First-principles data

HfTi3CN3 [Pm-3m] | PBEsol+DMFT | theoretical energy band gap: 0.0 eV
monoclinic ordered Ba₀.₅Ca₀.₅InAs₀.₅P₀.₅ [C2/m, no. 12] | HSE06 | cell volume per atom: 29 A^3/atom
CdZrIrNi [F-43m] | SevenNet-l3i5 (machine-learned potential) | G_VRH: 31.83 GPa | polycrystalline Young's modulus (Hill): 89.57 GPa | c11: 182.4 GPa | c12: 149.3 GPa | c44: 49.18 GPa | Hill-averaged Poisson ratio: 0.407
LaRu2SiAs [I4mm], at 6 GPa | HSE06 (remark: without LO-TO splitting) | top zone-centre optical mode: 394 1/cm
tetragonal ScNb₂Mn₃ [P4/mmm, no. 123], at p = 4 GPa | r²SCAN (remark: doubtful: the cells may be in different spin or electronic states, so their differences needn't come from the stated change) | volume change: 8.317 %
monoclinic Sc₂AgP₂O [C2/m, no. 12] | MACE-MPA-0 (machine-learned potential) | lowest zone-center optical phonon frequency (negative if imaginary): 74.99 1/cm
rhombohedral ordered Al₁.₅Ga₀.₅S₁.₅Se₁.₅ [R3, no. 146] | r²SCAN (remark: without LO-TO splitting) | top zone-centre optical mode: 364 1/cm
orthorhombic ZrTaGa [Imma, no. 74] | HSE06 | ΔHf: -0.4 eV/atom
BaRaCaSO6 [F-43m] | r2SCAN+D3(BJ) (remark: without LO-TO splitting) | top zone-centre optical mode: 715 1/cm
VRuPtAu [Pmmm] | LDA (VWN) | theoretical energy band gap: 0.0 eV
orthorhombic Zr₂Nb₂CO₃ [Cmmm, no. 65] | r²SCAN | ΔHf: -1.8 eV/atom
monoclinic In₂S₂Se [Cc, no. 9] | r²SCAN (remark: without LO-TO splitting) | top zone-centre optical mode: 353 1/cm
α-VIr [Cmmm], +2.4% uniaxial strain along [010], other dimensions held | HSE06 | theoretical energy band gap: 0.0 eV
SnGeSi [C2/m], -2.4% biaxial strain in the (100) plane, other dimensions held | HSE06 | theoretical energy band gap: 0.4 eV
hexagonal WPt₅ [P-62m, no. 189] | HSE06 | DOS near EF (about ±0.2 eV): 0.799 states/eV per atom
tetragonal ordered Ge₀.₅Si₀.₅C [P-4m2, no. 115] | PBEsol on HSE06 bands+SOC (remark: doubtful) | hole mobility at 300 K averaged over directions in the strained plane: 401.8 cm²/(V s) | μp normal to the strained plane at 300 K: 393.7 cm²/(V s)
InAl3Ga3P4Sb3 [Cm], +1.5% biaxial strain in the (001) plane | PBEsol | theoretical direct gap Eg,dir: 0.324 eV
InGa3Sb4 [P3m1] | PET-MAD-S 1.6 (machine-learned potential) | cell volume per atom: 30 A^3/atom
rhombohedral B₂PSb [R3m, no. 160] | PET-OMat-S (machine-learned potential) | cell volume per atom: 15 A^3/atom
rhombohedral Ag₂TlBiCl₆ [R3, no. 146] | PBEsol (remark: without LO-TO splitting) | top zone-centre optical mode: 250 1/cm
tetragonal HfAgZn₄ [P4/mmm, no. 123] | PBEsol | cell volume per atom: 15 A^3/atom
CaSnS2 [P4/nmm], started as P21/m | PET-OMat-S (machine-learned potential) | cell volume per atom: 24 A^3/atom
tetragonal Rb₂SCl₄IBr [I4mm, no. 107] | PBEsol | G_VRH: 6.26 GPa | polycrystalline Young's modulus (Hill): 16.26 GPa | Hill-averaged Poisson ratio: 0.299 | longitudinal wave velocity of the polycrystalline aggregate: 2.507 km s⁻¹ | aggregate shear-wave velocity VS: 1.343 km s⁻¹
trigonal Na₃In₂GaO₆ [P-31m, no. 162], uniaxially strained by +2% along [0001] | PBEsol (remark: without LO-TO splitting) | top zone-centre optical mode: 501 1/cm
tetragonal Ba₂Ag [I4/mmm, no. 139] | r²SCAN | DOS near EF (about ±0.2 eV): 0.936 states/eV per atom | Fermi velocity averaged over the Fermi surface: 3.939 10⁵ m/s | Drude plasma energy ħω_p averaged over directions: 3.285 eV | free-carrier plasma energy in the ab plane: 3.357 eV | ħω_p,c: 3.136 eV | bulk resistivity × MFP, directional mean: 21.01 10⁻¹⁶ Ω m²
tetragonal CuPt₄ [I4/m, no. 87] | r2SCAN+SOC | DOS near EF (about ±0.2 eV): 1.073 states/eV per atom
H-phase Ti₂AlC | PBEsol | phonon-limited basal-plane resistivity at 300 K: 8.354 μΩ·cm | c-axis electron-phonon resistivity at 300 K: 34.22 μΩ·cm | electron-phonon coupling strength λ: 0.151 | electron mean free path at 300 K: 15.98 nm [experiment: resistivity 22.7 μΩ cm (ceramic), resistivity 39 μΩ cm (300 K)]
tetragonal BaPtGe₃ [I4mm, no. 107] | PBEsol | lowest zone-center optical phonon frequency (negative if imaginary): 93.56 1/cm
rhombohedral Sr₂AuZn [R3m, no. 160] | PET-OMat-S (machine-learned potential) (remark: without LO-TO splitting) | top zone-centre optical mode: 153 1/cm
trigonal CSi₃ [P3m1, no. 156] | GAM | theoretical energy band gap: 0.0 eV
B4P2AsSb [Amm2] | r²SCAN | ΔHf: -0.1 eV/atom
tetragonal Na₂SrBiF [P4/mmm, no. 123] | AK13 | theoretical direct gap Eg,dir: 1.804 eV